First-principles data

Crystal & Symmetry & System & Method & Remark & Result \\
\hline
BiVO$_2$(SeO$_3$)$_2$ & No. 14 & using the r²SCAN-relaxed structure & G0W0@r²SCAN, plus r²SCAN's shift by spin-orbit coupling & - & calculated energy gap 3.99 eV \\
Y$_4$Ir$_2$Ga & No. 166 & - & r2SCAN & - & V$_{zz}$(Ir) -0.75 ×10²¹ V/m²; EFG asymmetry parameter η at the Ir site 0.00; absolute value of eQV_zz/h at the iridium nucleus 14.9 MHz; Ir NQR frequency ν$_{NQR}$ (highest line) 7.44 MHz \\
Ca$_3$BiO$_6$ & No. 148 & - & HSE06 & - & magnitude of the largest O magnetic moment within atomic spheres 0.38 Bohr magnetons \\
Hg$_2$Ge$_2$AsP$_3$ & No. 5 & - & r2SCAN & - & V$_{zz}$(Hg) 11.8 ×10²¹ V/m²; EFG asymmetry parameter η at the Hg site 0.18; absolute value of eQV_zz/h at the mercury nucleus 110 MHz; Hg NQR frequency ν$_{NQR}$ (highest line) 55.4 MHz \\
Lu$_5$Ir$_3$ & No. 193 & - & r2SCAN & - & V$_{zz}$(Ir) -9.80 ×10²¹ V/m²; EFG asymmetry parameter η at the Ir site 0.59; absolute value of eQV_zz/h at the iridium nucleus 193 MHz; Ir NQR frequency ν$_{NQR}$ (highest line) 102 MHz \\
Zr$_2$FePdBi$_2$ & No. 122 & hole-type charge carriers & HSE06+SOC & - & Seebeck coefficient at 900 K and a carrier concentration of 1e+18 cm⁻³ 266 uV/K; Seebeck coefficient at 900 K and a carrier concentration of 1e+19 cm⁻³ 597 uV/K; Seebeck coefficient at 900 K and a carrier concentration of 1e+20 cm⁻³ 415 uV/K; Seebeck coefficient at 900 K and a carrier concentration of 1e+21 cm⁻³ 224 uV/K \\
NiRhCu$_2$ & No. 12 & - & r²SCAN+SOC & - & orbital moment μ$_L$ of Ni for spins parallel to [−0.69 0 1] 0.038 Bohr magnetons; orbital moment μ$_L$ of Rh for spins parallel to [−0.69 0 1] 0.040 Bohr magnetons; orbital moment μ$_L$ of Ni for spins parallel to [0.43 0 1] 0.039 Bohr magnetons; orbital moment μ$_L$ of Rh for spins parallel to [0.43 0 1] 0.041 Bohr magnetons \\
Ca4Si2O7F2 & P21/c & O vacancy, site 4e at 0.3 0.54 0.84 & r²SCAN with HSE06 band edges & - & (+2/0) defect level above the top of the valence band 3.93 eV; (+2/0) defect level below the bottom of the conduction band 2.52 eV \\
CrFe$_3$B$_2$ & No. 42 & - & r²SCAN+SOC & - & MAE per unit volume 0.19 MJ/m³; magnetocrystalline anisotropy energy 0.016 meV per magnetic atom; anisotropy field 0.31 T; magnetic hardness parameter κ 0.32; theoretical maximum energy product 306 kJ/m³ \\
Ba2CaAu3Sn4 & P-4m2 & - & r2SCAN & - & universal anisotropy index A^U 0.10 \\
VRuP$_2$ & No. 26 & - & r²SCAN+SOC & - & orbital contribution to the Ru magnetic moment with spins oriented along the a axis 0.006 Bohr magnetons; V orbital moment for magnetization along the c axis 0.003 Bohr magnetons; Ru orbital moment for magnetization along the c axis 0.011 Bohr magnetons \\
SmBi$_2$O$_4$Br & No. 123 & - & r2SCAN & - & hole polaron effective mass 2.0 m_e \\
V$_3$Rh$_2$Ir & No. 46 & 193Ir Mössbauer effect & r2SCAN & - & nuclear quadrupole splitting of Ir 0.63 mm/s; V$_{zz}$(Ir) 4.05 ×10²¹ V/m²; EFG asymmetry parameter η at the Ir site 0.17 \\
amorphous Te$_{0.9}$As$_{0.1}$ & - & - & r2SCAN & - & zero-frequency dielectric constant 32.140 \\
alpha-SrCN2 & Pnma & Mn on Sr's site, in the growth that favours it most & r²SCAN with HSE06 band edges & further charges may be stable & formation energy at the VBM for charge state +2 -0.06 eV; formation energy at the VBM for charge state +1 0.47 eV \\
Ca4TbO(BO3)3 & Cm & at 300 K & r2SCAN & - & k$_L$ (no isotope scattering) 1.7 W/mK; heat-capacity-weighted anharmonic phonon linewidth as a percentage of frequency 5.0 \\
PdCuAuGa & No. 47 & 197Au Mössbauer effect & r2SCAN & - & nuclear quadrupole splitting of Au -1.66 mm/s; V$_{zz}$(Au) -14.6 ×10²¹ V/m²; EFG asymmetry parameter η at the Au site 0.68 \\
Ba$_6$Au$_2$AsI$_3$ & No. 12 & - & r²SCAN+rVV10 & - & absolute value of eQV_zz/h at the arsenic nucleus 23.8 MHz; As NQR frequency ν$_{NQR}$ (highest line) 13.1 MHz \\
CrNi$_{12}$Si$_3$ & No. 123 & - & r²SCAN+SOC & - & MAE per unit volume -0.11 MJ/m³; magnetocrystalline anisotropy energy -0.12 meV per magnetic atom \\
Ba$_3$In$_2$O$_6$ & No. 139 & - & r2SCAN & - & direction-averaged coefficient of linear thermal expansion (CLTE) at 300 K 13.3 ppm/K; mean linear CTE at 300 K (full QHA) 14.5 ppm/K; mode-averaged Grüneisen parameter ⟨γ⟩ at T = 300 K 1.87; thermal pressure slope α$_V$·K$_T$ at 300 K 3.9 MPa/K; zero-point lattice expansion ΔV/V 0.64 % of volume \\
TiCoIrGe & I-4m2 & - & r2SCAN & - & V$_{zz}$(Ir) -0.09 ×10²¹ V/m²; EFG asymmetry parameter η at the Ir site 0.00; absolute value of eQV_zz/h at the iridium nucleus 1.72 MHz; Ir NQR frequency ν$_{NQR}$ (highest line) 0.859 MHz \\
LiGaW2O8 & P2/c & Nb on W's site, in the growth that favours it most & r²SCAN with HSE06 band edges & - & formation energy for E$_F$ in the middle of the band gap 0.85 eV \\
Cs$_2$U$_3$OsO$_{12}$ & No. 166 & - & r2SCAN & - & absolute value of eQV_zz/h at the osmium nucleus 25.4 MHz; Os NQR frequency ν$_{NQR}$ (highest line) 13.5 MHz \\
Zr$_3$O$_3$N$_2$ & No. 63 & O-on-N antisite defect, at the defect's most favorable μ limit & r²SCAN with HSE06 band edges & further charges may be stable & formation energy at the VBM for charge state +1 -2.49 eV \\